First-principles data

When a complex of a C substitutional on Al and a C substitutional on O in alpha-alumina (space group R3̄c, #167) is calculated with HSE06 hybrid DFT (remark: the host may rearrange around C_Al–C_O(+7); C_Al–C_O(+7) may not be converged; C_O(+6) may not be converged; a level of C_Al–C_O may be missing), the association energy for (C_Al-C_O)⁷⁺ formed from C_Al¹⁺ + C_O⁶⁺ (positive means attraction) is 0.72 eV. When MgAuGa (112̄0) (space group P6̄2m, #189) (a half-occupied layer of Ga termination above 2 Ga) is calculated with r2SCAN meta-GGA, the work function is 4.25 eV. We ran r2SCAN meta-GGA on Eu₂AuGe₃ (111) (space group Fmmm, #69) (AuGe termination above 2 Eu) and found that its work function is 3.48 eV. When a randomly mixed alloy of Ca₂Ru₁.₅Sb₀.₅O₇ (space group Fd3̄m, #227) is calculated with r2SCAN meta-GGA, the mean absolute spin magnetic moment within Ru atomic spheres is 1.42 μ_B and the mean absolute spin magnetic moment within O atomic spheres is 0.07 μ_B. We ran r2SCAN meta-GGA on AgCu₂PS₄ (112) (space group I4̄2m, #121) (2 S termination above S, from the bulk band edges) and found that its ionization potential is 5.59 eV. When a F substitutional on S in tetragonal aluminum sulfide (site 16h at 0 0.01 0.08) is calculated with HSE06 hybrid DFT, the (1+/0) defect level above the top of the valence band is 2.54 eV and the (1+/0) defect level below the bottom of the conduction band is 0.05 eV. When P on Si's site in Ag6SiO4(SeO4) (space group I41/amd) (in equilibrium with the phases into which the crystal would decompose) is calculated with r²SCAN with HSE06 band edges (remark: further charges may be stable), the E_form at the VBM (q = +1) is -0.20 eV. When Ca₅Sb₂As₂ (001) (space group Cmce, #64) (2 Ca termination above Sb) is calculated with r²SCAN+rVV10, the shift of the outer Ca atoms toward the vacuum, relative to the slab midplane is -0.25 Å. When Ba₂Bi₂O₂Se₃ (010) (space group C2/m, #12) (Se (out of Ba₂Bi₂O₂Se₃) termination above Ba₂Bi₂O₂Se₂ (out of Ba₂Bi₂O₂Se₃) and Ba₂Bi₂O₂Se₃) is calculated with r²SCAN+rVV10, the mean tensile surface stress (τ_11 + τ_22)/2 is -0.3 N/m. When a random alloy of Cu3V0.5As1.5O8 (space group P-1) is calculated with r2SCAN meta-GGA, the ΔH_f is -1.24 eV/atom. We ran HSE06 hybrid DFT on a complex of an Al substitutional on Hf and a Mg substitutional on Hf in o-hafnium oxide (space group Pca2₁, #29) (remark: the host may rearrange around Al_Hf–Mg_Hf(0); shallow levels aren't counted) and found that its highest stable charge state q_max is 0 e. We ran r²SCAN with HSE06 band edges on a F substitutional on O in Bi₂Si₃O₉ (space group P6₃/m, #176) (site 12i at 0.08 0.66 0.61) (remark: further charges may be stable) and found that its 0–0 transition energy for hole capture starting from charge state -1 is 3.98 eV, its d_FC (hole capture, initial charge state -1) is 2.18 eV, its free-to-bound emission peak (radiative hole capture, initial q = -1) is 1.79 eV and its PL FWHM (300 K, hole capture, initial charge -1) is 0.87 eV.